HSE06 gives HgGa4P4Te in R3m an energy of formation of -0.37 eV per atom. MS-B86bl gives Ge4SPoTe2 in Fmm2 (remark: doubtful: it includes the strain energy of another functional's geometry) an energy of formation of -0.02 eV per atom.